Computed values

* trigonal CoRh (P3m1), on the lattice of CoFe: PBE magnetic moment 0.8 μ_B/atom
* MnNiSSe (Pmc21), +1% uniaxial strain along [100]: PBEsol magnetic moment 0.8 μ_B/atom
* orthorhombic Fe₃CoNi₂ (Pmmm): PBEsol magnetic moment 1.8 μ_B/atom
* monoclinic TiHf₂NbO₈ (P2), +1.5% uniaxial strain along [010]: PBE magnetic moment 0.1 μ_B/atom
* tetragonal MnSe (I4̄m2), -1% biaxial strain in the (110) plane: PBE magnetic moment 0.0 μ_B/atom
* orthorhombic NaCuMnO₂ (Pnma): PBE+U magnetic moment 0.0 μ_B/atom
* tetragonal HgBa₂Ca₂Mn₃O₈ (P4/mmm): PBEsol magnetic moment 0.7 μ_B/atom
* orthorhombic Fe₂PtPd (Pmmm), on the lattice of Fe2PtNi: PBE magnetic moment 1.6 μ_B/atom
* Cu5Co3 (Im-3m): PBEsol magnetic moment 0.5 μ_B/atom
* hexagonal TiP (P6̄m2): AM05 magnetic moment 0.3 μ_B/atom
* cubic Fe₃AlB (Pm3̄m): PBEsol magnetic moment 0.8 μ_B/atom
* W2CrN3 (P-6m2), on the lattice of W2MoN3: r2SCAN magnetic moment 0.6 μ_B/atom
* rhombohedral LaFe₃B₄O₁₂ (R32), -0.75% biaxial strain in the (0001) plane: PBEsol (remark: not the ground state) magnetic moment 0.7 μ_B/atom
* cubic NbFeCoSi (F4̄3m), -1.5% uniaxial strain along [110]: PBE magnetic moment 0.5 μ_B/atom
* Ba2Hg3Ni7O14 (C2/m): r2SCAN magnetic moment 0.1 μ_B/atom
* hexagonal SbVSe₄ (P6̄m2): PBE+D3(BJ) magnetic moment 0.2 μ_B/atom